Simulation summary

DFT (r2SCAN) gives Eu2SiO3Cl2 [I4/m, tetragonal] a nearest-neighbour Si–O distance of 1.60 Å, a nearest-neighbour Eu–O distance of 2.47 Å and a nearest-neighbour Eu–Cl distance of 2.94 Å.
DFT (r2SCAN) gives InAgIrLa2 [P2_1/m, monoclinic] a density of electronic states at εF of 0.66 per eV per atom.
DFT (r2SCAN) gives Ba3Bi2P4O16 [C2/c, monoclinic] a shear modulus μ of 26.6 GPa, a Young's modulus of elasticity of 69.4 GPa, a Poisson coefficient of 0.31, a volumetric mass density of 5.43 g cm⁻³, a B of 55.3 GPa and a universal anisotropic index of 1.2.
r²SCAN shifted to the HSE06 gap gives orthorhombic TiLa2O5 a refractive index at 589 nm for light polarized along a of 2.03, a refractive index along the b axis at 589 nm of 2.04 and an index of refraction along c at a wavelength of 589 nm of 2.04.
r²SCAN+rVV10 gives UCe2Na2S6 [C2/m, monoclinic] a density-of-states mass of conduction electrons of 3.3 m_e, a NC (300 K) of 1.5e+20 cm^-3, an energy difference from the first conduction band to the next with the same spin of 0.11 eV, an E_CBM(opposite spin) − E_CBM of 0.65 eV, a hole eff. mass of 43 m_e and a hole DOS effective mass of 14 m_e.
r²SCAN+rVV10 gives FrP5 [Pmc2_1, orthorhombic] a shortest P–P bond length of 2.14 Å and a nearest-neighbour Fr–P distance of 3.51 Å.
DFT (r2SCAN) gives Rh2NiMg8 [C2/m, monoclinic] an average Bader volume of Mg of 7.1 Å³, an average Bader volume of Ni of 42.5 Å³ and an average Bader volume of Rh of 45.4 Å³.
DFT (r2SCAN) gives PdNi3Zr2HfAs4 [Pm, monoclinic] a PDOS(EF) of hafnium 5d orbitals per eV per atom of Hf of 0.23, a PDOS(EF) of zirconium 4d orbitals per eV per atom of Zr of 0.26, a PDOS(EF) of nickel 3d orbitals per eV per atom of Ni of 0.18, a PDOS(EF) of palladium 4d orbitals per eV per atom of Pd of 0.068, a PDOS(EF) of arsenic 4s orbitals per eV per atom of As of 0.006 and a PDOS(EF) of arsenic 4p orbitals per eV per atom of As of 0.067.